{"formula": "V_Ge near the fully strained Si₀.₅Ge₀.₅/Si(001) heterointerface", "case": "Si₀.₅Ge₀.₅ side of interface 1, d = 3.5 Å, NN = 2 Ge + 2 Si", "xc": "HSE06", "remark": "one site in one model; a nearby site is lower; a lower state of another sort isn't counted; this method missed its lab check", "vertical charge transition level above the Si₀.₅Ge₀.₅ VBM (charge 0 → -1) [eV]": 0.47, "reorganization energy in the final charge state, q = 0 → -1 [eV]": 0.15, "vertical charge transition level above the Si₀.₅Ge₀.₅ VBM (charge -1 → 0) [eV]": 0.17, "reorganization energy in the final charge state, q = -1 → 0 [eV]": 0.14, "configuration coordinate displacement ΔQ for the 0/-1 transition [amu^½ Å]": 3.1}
{"formula": "the aqueous cleavage of the Si-N bond of Si(OH)2F-NHSiH3 (a cluster model of silicon nitride) by water (helped by H3PO4)", "case": "3 further explicit waters, etchant at 1 mol/L, associative path", "xc": "LC-ωPBE-D3(BJ)/SMD//B3LYP-D4", "remark": "this method missed its lab check", "ΔG(isolated reactants → Si–N cleavage TS4) at 25 °C [kJ/mol]": 20.5, "Gibbs free energy of the product complex relative to the separated reactants at 25 °C [kJ/mol]": -21.1}
{"formula": "zinc-blende BP", "case": "Ge(B) center, charge state +1, free-carrier scattering neglected, defect concentration 1 × 10²⁰ cm⁻³", "xc": "r2SCAN + T-matrix and Boltzmann transport", "remark": "this method missed its lab check on dopants that give free carriers", "lattice thermal conductivity κL at 200 K [W/(m·K)]": 268, "lattice thermal conductivity κL at 400 K [W/(m·K)]": 129, "lattice thermal conductivity κL at 600 K [W/(m·K)]": 91.0}
{"formula": "h-BN", "sg": "P6₃/mmc", "case": "K(B) center", "xc": "DD-RSH-CAM", "remark": "this charge state isn't settled", "distance between K and its nearest neighbor N in the -2 charge state [Å]": 2.39, "displacement of K from the lattice site in charge state -2 [Å]": 1.11}
{"formula": "W_2 on unpassivated Ge(100) p(2×2) (buckled-dimer reconstruction)", "case": "best structure found, including reacted configurations", "xc": "PBEsol", "remark": "the same calculation in r2SCAN+rVV10 missed its lab check; may include a change of the surface itself; an atom lies within the surface; it reacts with the surface, and a lower structure may well be missing", "binding energy per atom relative to isolated adatoms (positive = bound) [eV]": 0.27, "formation energy per atom relative to the bulk metal [eV]": 2.33, "binding energy per atom relative to free atoms (positive = bound) [eV]": 6.81}
{"formula": "amorphous InGaZnO4 of low density (4.75 g/cm³)", "case": "In atom (neighbours O at 2.07, 2.09, 2.17, 2.18 and 2.28 Å; nearest metal Ga at 3.01 Å; 4.96 Å from the defect) at an O vacancy (charge +1; the missing O was bonded to 2 Ga and 1 Zn; nearest metals Ga at 1.7 Å, Ga at 1.9 Å, Zn at 2.3 Å, Ga at 3.6 Å and In at 3.8 Å)", "xc": "HSE06 on r2SCAN geometries", "remark": "a learned potential made the glass; this form is never the stable one in HSE06", "integrated s spin density within the atom's PAW sphere [electrons]": 0.004, "p-projected spin density integrated over the atomic PAW sphere [electrons]": 0.001, "d contribution to the atomic spin moment inside the PAW sphere [electrons]": 0.000}
{"formula": "MeSH adsorbed on TiN(111), with a full layer of O in the places of the next N", "case": "non-dissociative adsorption, θ = 1.08 nm⁻²", "xc": "r2SCAN+rVV10", "remark": "an idealized termination", "E_def(surface) [eV]": 0.53, "deformation energy of the adsorbate [eV]": 0.01, "interaction energy (E_int) of the distorted fragments, adsorbate and surface [eV]": -0.95, "nonlocal correlation contribution to the adsorption energy (dispersion) [eV]": -0.24, "ΔE_ZPE on adsorption [eV]": 0.06, "harmonic wavenumber of the highest-frequency adsorbate mode [cm⁻¹]": 3155}
{"formula": "H adlayer on the Si-terminated C54 TiSi₂(111) surface", "case": "supercell area of 1.36 nm²", "xc": "RPBE//rev-vdW-DF2", "remark": "not checked against measurements; the surface itself rearranges; lies above a mixture of thinner and denser layers in rev-vdW-DF2", "ΔEf per adsorbate at 6.6 nm^-2 vs. H₂(g), mean [eV]": -0.07, "ΔEf per adsorbate at 8.8 nm^-2 vs. H₂(g), mean [eV]": -0.03, "ΔEf per adsorbate at 11.0 nm^-2 vs. H₂(g), mean [eV]": -0.01}
{"formula": "organosilicate glass (SiCOH) with two methyl groups to three Si (modelled as Si27C18O45H54)", "case": "reaction Si-CH3 + CH3OH → Si-OCH3 + CH4 of one molecule with one Si-CH3 bond, at one 1.84 Å bond picked for a low transition state and for a low product, with the attacked Si bonded to 3 O and 1 C, and the leaving C to 3 H and 1 Si at angles of 109°, 112° and 112° to the bond", "xc": "PBE0-D3(BJ) on r2SCAN+rVV10 geometries", "remark": "barely checked against measurements; the glass is a bond-switching model; probably about 0.2 eV too low, to judge by coupled cluster on molecules", "energy of the activated complex relative to the free gas and the bare glass [eV]": 1.50, "reaction barrier measured from the molecule's most stable state beside the bond [eV]": 2.07}
{"formula": "Y/Nb co-substituted Pca2₁ ZrO₂ (Y on 12.5% of cation sites, Nb on 12.5% of cation sites)", "case": "zero pressure, single Zr₂₄Y₄Nb₄O₆₄ SQS realization, uniform (no nucleation or domain walls) switching through the tetragonal phase", "xc": "r2SCAN", "remark": "not checked against measurements", "energy barrier for polarization reversal [meV per formula unit]": 21.2, "energy of the switched state relative to the initial state, with the dopant sites unchanged [meV per formula unit]": -2.3, "switched charge density along c divided by two (Ps) [μC cm⁻²]": 49.4}
{"formula": "rutile-type TiO₂–HfO₂ superlattice with (001) interfaces", "case": "3 and 1 cation planes in turn, stress-free, space group Imma, the ideal rutile cell's axes a ≤ b, single domain at 0 K and fixed strain", "xc": "PBEsol", "remark": "the same calculation in r2SCAN+rVV10 missed its lab check; undoped rutile TiO2 comes out much too soft", "min. principal dielectric constant (static)": 34.7, "principal static dielectric constant ε2 (ε1 ≤ ε2 ≤ ε3)": 103, "maximum principal static relative permittivity": 314}
{"formula": "(10-11) twin boundary in corundum Al2O3", "xc": "HSE06", "remark": "from thin grains and few k-points, so it can be tenths of an eV off; the two grains' band edges are offset, which narrows the gap; a lower structure may exist", "computed Eg [eV]": 7.55, "highest occupied level relative to the bulk valence band maximum [eV]": 0.33, "E_LUL − E_CBM,bulk [eV]": -0.17}
{"formula": "Ni₂Al₃", "sg": "P3̄m1", "case": "O bound to the Ni vacancy", "xc": "RPBE on rescaled r2SCAN geometries", "remark": "not checked against measurements", "log₁₀(N_vac/N_host) for a trapped O fraction of 0.5 at T = 100 °C": -13.1, "log₁₀(N_vac/N_host) for a trapped O fraction of 0.5 at T = 400 °C": -7.3, "log₁₀(N_vac/N_host) for a trapped O fraction of 0.5 at T = 800 °C": -4.7}
{"formula": "loss of one Cl atom from adsorbed SiBrCl₂ to the surface, forming SiBrCl* and Cl*, on Si-terminated WSi₂(112) in the tetragonal phase", "xc": "harmonic transition-state theory on r2SCAN+rVV10//rev-vdW-DF2", "remark": "the same calculation in rev-vdW-DF2 missed its lab check on barriers", "log10 kf(200 °C) in s⁻¹": 10.2, "log10 kf(300 °C) in s⁻¹": 10.6, "log10 kf(400 °C) in s⁻¹": 10.9, "log10 of the reverse rate constant in s⁻¹ at 300 °C, per site at unit coverages": 6.2}
{"formula": "amorphous WO₃ with 4.1 OH/nm² (model of the native oxide on W)", "case": "reaction O-[C3H9Si]* + Ru(EtCp)2 → O-Ru(EtCp)* + [C3H9Si]EtCp (Ru(EtCp)2 = bis(ethylcyclopentadienyl)ruthenium) at a full inhibitor layer of (dimethylamino)trimethylsilane (bound by SiMe3(NMe2) + H* → SiC3H9* + C2H7N; 2.7 per nm²), 1.46 nm² surface unit cell, gas-phase pressure of 10 Pa", "xc": "transition-state theory on rev-vdW-DF2//r2SCAN+rVV10", "remark": "not checked against measurements; from a constrained structure, not a true saddle; one patch of a glass that a learned potential made; with estimated vibrations", "log10 of the surface reaction rate constant relative to the adsorbed state, k in s⁻¹, T = 250 °C": -35.2}
{"formula": "an O vacancy with added N near the interface of amorphous Al2O3 on amorphous InGa3Zn2O8", "case": "1.2 Å into the amorphous Al2O3 from interface 1", "xc": "TASK", "remark": "one site in one model; shallow levels aren't counted; includes a wider rearrangement of the stack; a charge that is stable in HSE06 wasn't tried in r2SCAN", "stable charge state at the a-InGa₃Zn₂O₈ VBM [e]": 3, "most stable charge state when EF lies at the CBM of a-InGa₃Zn₂O₈ [e]": -1}
{"formula": "gaseous SiCl3", "case": "name: silicon trichloride", "xc": "ωB97M-V//ωB97X-D3(BJ)", "IE_ad [eV]": 7.75, "adiabatic electron affinity (AEA) [eV]": 3.03}
{"formula": "V_O in amorphous In-Ga-Zn-O (In:Ga:Zn = 1:3:6 at. ratio)", "case": "simulation cell of 154 atoms, sample ID 3", "xc": "HSE06 (relaxed in HSE06) + transition-state theory with r2SCAN prefactors", "remark": "a learned potential made the glass; not checked against measurements", "log10 of the defect diffusion coefficient in cm²/s at 100 °C, with the Fermi level at the CBM and trapping at charge 0": -24.6, "log10 of the defect diffusion coefficient in cm²/s at 200 °C, with the Fermi level at the CBM and trapping at charge 0": -19.2, "log10 of the defect diffusion coefficient in cm²/s at 300 °C, with the Fermi level at the CBM and trapping at charge 0": -15.7, "log10 of the defect diffusion coefficient in cm²/s at 400 °C, with the Fermi level at the CBM and trapping at charge 0": -13.3}
{"formula": "amorphous In-Zn oxide (In:Zn = 1:3)", "case": "O atom (bonded to 2 In and 2 Zn; 3.05 Å from the defect) at an O vacancy (charge +2; the missing O was bonded to 1 In and 3 Zn; nearest metals Zn at 1.9 Å, In at 2.6 Å, Zn at 2.7 Å, Zn at 2.7 Å and Zn at 3.1 Å)", "xc": "LAK on r2SCAN geometries", "remark": "such values missed their lab check; a learned potential made the glass", "oxygen-17 quadrupolar coupling C_Q [MHz]": -1.86}
{"formula": "SiIOC(CH₃)(CHC(CH₃)(O)) adsorbate on the Si-terminated (111) surface of NiSi₂", "xc": "RPBE//rev-vdW-DF2", "remark": "the same calculation in rev-vdW-DF2 missed its lab check", "formation energy, gas references CH₄, H₂O, SiH₄, HI and H₂ [eV]": 5.06}
{"formula": "polar orthorhombic HfO₂ (space group 29) with cation-site Ga at 18.8% and compensating O vacancies on 4.69% of the O sublattice", "case": "zero pressure, single Hf₂₆Ga₆O₆₁ SQS realization, uniform (no nucleation or domain walls) switching through the tetragonal phase", "xc": "HSE06 on r2SCAN+rVV10 geometries", "remark": "not checked against measurements; the tetragonal structure is distorted; the reversed state isn't stable", "barrier to reach the tetragonal phase [meV per formula unit]": 10.8}
{"formula": "a-SiO₂ terminated by OH at an areal density of 4.1 nm⁻²", "case": "loss peak (mostly the symmetric C-H stretch of CH2 bonded to C and N) in the infrared difference spectrum (after less before, reacting groups only, field normal to the surface, 20 cm-1 line width) of the step O-H* + O-Hf(NEtMe)3* → (O)2Hf(NEtMe)2* + HNEtMe (earlier: Hf(NEtMe)4 binds at O-H and loses NEtMe as HNEtMe), 1.5 nm² surface cell", "xc": "r2SCAN+rVV10", "remark": "not checked against measurements; one small patch, and a learned potential made the glass; the product may have lower forms", "decrease in IR intensity per cell (single-line equivalent, matched by peak height) [km/mol]": 85}
{"formula": "CaRh2Ge2", "sg": "I4/mmm", "xc": "r2SCAN + SOC", "remark": "not checked against measurements", "ρ₀λ product along a (constant mean free path approximation) [×10⁻¹⁶ Ω m²]": 21.6, "(ρ₀λ)_c, constant mean free path [×10⁻¹⁶ Ω m²]": 14.4, "direction-averaged ρ₀λ product (constant mean free path approximation) [×10⁻¹⁶ Ω m²]": 18.5}
{"formula": "O-precovered Ru(0001) (0.25 ML, hcp sites, 2×2)", "case": "surface Ru atom (bonded to O and 9 Ru, and to O of the adsorbate; 1.1 Å below the adsorbate-free surface's top heavy atom; one of 2 alike) beside reacted N2O (split into N2 (on Ru) and O (on Ru)), adsorbate coverage of 0.99 per nm²", "xc": "RPBE ΔSCF on r2SCAN+rVV10 geometries", "remark": "other products may be lower", "binding energy of the Ru 3d5/2 photoemission line (zero at the Fermi level, calibrated using one measured line) [eV]": 280.27, "Ru 3d5/2 core-level shift with respect to the substrate line [eV]": 0.27}